DFT-r2SCAN run on Au1 S3 Sc1 Sr1 [P2_1/m] finished: nearest-neighbour bond length d(Au–S) = 2.44 Å, nearest-neighbour bond length d(Sc–S) = 2.59 Å, nearest-neighbour bond length d(Sr–S) = 2.94 Å
DFT-r2SCAN run on CuNiFe2Cr8S16 [R3m] finished: electron density-of-states effective mass = 3.6 m0, effective density of states for electrons at T = 300 K = 1.7e+20 cm^-3, E(next same-spin CB) − E(lowest CB) = 0.00 eV, energy of the opposite-spin conduction band minimum above the CBM = 0.66 eV, m_h = 8.0 m0, m*_DOS,h = 7.1 m0